DFT results

At the DFT-PBEsol level, Si4GeC2Sn in Pm shows a volume of 16.1 Å³/atom.